Calculated properties

We ran r²SCAN+rVV10 on BaLa2O4 (P6_3mc, hexagonal) and found that its heat of formation is -3.38 eV atom⁻¹. We ran r²SCAN+rVV10 on Li4Ba2Cu11 (P-3m1, trigonal) and found that its heat of formation is 0.02 eV atom⁻¹. We ran r²SCAN+rVV10 on Ag2InAlTe4 (I-4) and found that its heat of formation is -0.36 eV atom⁻¹. When NaNi17CuIn36Sn5 (P1) is calculated with r²SCAN, the heat of formation is -0.16 eV atom⁻¹. When Ta14HgTe2Se2 (P-4m2, tetragonal) is calculated with r²SCAN+rVV10, the heat of formation is -0.23 eV atom⁻¹. We ran r²SCAN+rVV10 on Pb2Sc7N6 (P6_3/mmc, hexagonal) (no spin) and found that its heat of formation is -1.83 eV atom⁻¹. When SrGaSbO (R3m, rhombohedral) is calculated with r²SCAN+rVV10, the heat of formation is -1.67 eV atom⁻¹. When Mg3In2Te4 (P-3m1, trigonal) is calculated with r²SCAN+rVV10, the heat of formation is -0.65 eV atom⁻¹. When BeGa2GeAs4 (I-42m, tetragonal) is calculated with r²SCAN, the heat of formation is -0.34 eV atom⁻¹. When Cr2ZrTe4 (C2/m, monoclinic) is calculated with r²SCAN+rVV10, the heat of formation is -0.65 eV atom⁻¹. We ran HSE on Sc3AlN4 (R-3m) and found that its heat of formation is -1.83 eV atom⁻¹. When KLaMgTeO6 (P2_1/m, monoclinic) is calculated with HSEsol, the heat of formation is -2.37 eV atom⁻¹. When Y2WOs3Si4 (C222, orthorhombic) is calculated with r²SCAN, the heat of formation is -0.62 eV atom⁻¹. When VCrP (P-62m, hexagonal) is calculated with GGA-PBEsol, the heat of formation is -0.76 eV atom⁻¹. When Nd6LuMg22 (R3m, rhombohedral) (no spin) is calculated with r²SCAN, the heat of formation is -0.07 eV atom⁻¹. We ran r²SCAN on Pb3Ge2Se6 (R-3c) and found that its heat of formation is -0.48 eV atom⁻¹. We ran r²SCAN on Rb2Zn2ThSeS4 (Cmc2_1, orthorhombic) and found that its heat of formation is -1.51 eV atom⁻¹. We ran r²SCAN on Ba2LuScH2O4 (P3121) and found that its heat of formation is -2.69 eV atom⁻¹. When LiGaGeSe4 (I-4, tetragonal) is calculated with r²SCAN+rVV10, the heat of formation is -0.72 eV atom⁻¹. When Cu24AsSe6S5 (P1, triclinic) is calculated with GGA-PBEsol, the heat of formation is -0.09 eV atom⁻¹. We ran r²SCAN+rVV10 on KSr5Ca5GdZn6Bi12 (Cm, monoclinic) and found that its heat of formation is -0.81 eV atom⁻¹. We ran r²SCAN+U on CrMoO4 (Cmmm) and found that its heat of formation is -2.16 eV atom⁻¹. When Ba3IF5 (P4/nmm, tetragonal) is calculated with r²SCAN, the heat of formation is -3.85 eV atom⁻¹. When Lu2UTiO8 (I-4, tetragonal) is calculated with HSE, the heat of formation is -3.43 eV atom⁻¹.